Crystal & Symmetry & System & Functional & Remark & Result \\
\hline
La$_2$PtAs & No. 63 & - & MGGAC & - & N(E) within ~0.2 eV of E$_F$ 0.696 states/eV per atom \\
TiNb2Ge6 & C222 & - & r²SCAN+SOC & - & N(E) within ~0.2 eV of E$_F$ 0.276 states/eV per atom \\
CaRuCoSi2 & I-4m2 & - & BLYP & - & N(E) within ~0.2 eV of E$_F$ 0.541 states/eV per atom \\
U$_2$Ir$_2$In (100) & No. 127 & 11.4-Å-thick slab & rVV10 & - & N(E) within ~0.2 eV of E$_F$ 2.018 states/eV per atom; spin polarisation near the Fermi level 61.84 %; maximum atom-resolved spin moment 2.095 μ_B \\
La$_2$Ni$_2$Sn (100) & No. 127 & 3.7-Å-thick slab & DFT-HSE06 & - & N(E) within ~0.2 eV of E$_F$ 0.671 states/eV per atom \\
V5Cr4 & I4/mmm & (110) surface, 6.1 Å film & DFT-PBEsol & - & N(E) within ~0.2 eV of E$_F$ 1.225 states/eV per atom \\
Ca$_4$Rh$_2$Zn$_3$ (100) & No. 12 & 14.5-Å-thick slab & DFT-PBEsol & doubtful & N(E) within ~0.2 eV of E$_F$ 0.501 states/eV per atom \\
LaIrAuAl$_5$ (100) & No. 44 & 10.3-Å-thick slab & mTASK & - & N(E) within ~0.2 eV of E$_F$ 0.363 states/eV per atom \\
Ru$_5$Pt$_4$ & No. 139 & - & mBEEF & - & N(E) within ~0.2 eV of E$_F$ 0.817 states/eV per atom \\
BaMn$_3$As$_3$ (10-10) & No. 176 & 15.0-Å-thick slab & EV93 & - & N(E) within ~0.2 eV of E$_F$ 0.889 states/eV per atom; spin polarisation near the Fermi level 54.89 %; maximum atom-resolved spin moment 0.684 μ_B \\
Hf$_6$VAs$_2$ (10-10) & No. 189 & 6.4-Å-thick slab & DFT-HSE06 & - & N(E) within ~0.2 eV of E$_F$ 0.854 states/eV per atom \\
VP4 & C2/c & (001) surface, 5.4 Å film & MS1 & - & N(E) within ~0.2 eV of E$_F$ 0.358 states/eV per atom \\